Calculated properties

HSE06 gives a neutral Te vacancy (site 6 of 10) in MgCdZn8Te10 (space group P1) (40-atom cell, from the pure elements) (remark: doubtful: it includes the strain energy of another functional's geometry) a formation energy E_f of 3.47 eV.
mBEEF predicts that a neutral Ir vacancy (next to 4 Ir and 6 Si) in Ir3PtNi4Si8 (space group Pm) (32-atom cell, from the pure elements) (remark: doubtful: it includes the strain energy of another functional's geometry) has a formation energy E_f of 2.12 eV.
r2SCAN predicts that a neutral Se vacancy (site 6 of 8) in HgZnSe2 (space group P3m1) (48-atom cell, from the pure elements) has a formation energy E_f of 2.12 eV.
MS-B86bl predicts that the neutral Si vacancy (VSi) (site 5 of 5) in Ru8GeSi7 (space group P4/mmm, tetragonal) (32-atom supercell, referenced to the pure elements) (remark: doubtful: it includes the strain energy of another functional's geometry) has a formation energy E_f of 1.67 eV.
r2SCAN+rVV10 predicts that the neutral N vacancy (VN) (site 2 of 2) in Sc2N (space group R-3m, rhombohedral) (24-atom supercell, N-rich conditions) has a formation energy E_f of 4.98 eV.
PET-MAD-S 1.6 (machine-learned potential) predicts that a neutral native Li interstitial (Li_{i}) in Fr2LiInCl6 (space group Fm-3m, cubic) (30-atom supercell, referenced to the pure elements) has a formation energy E_f of 0.03 eV.
PBEsol gives a neutral Te vacancy in a sheet of Li2TeI6 (63-atom cell, from the pure elements) a formation energy E_f of 3.74 eV.
r2SCAN predicts that a neutral As-on-Ga antisite (AsGa) (site 1 of 2) in InGa3As4 (space group Pmm2, orthorhombic) (32-atom supercell, referenced to the pure elements) has a formation energy E_f of 2.33 eV.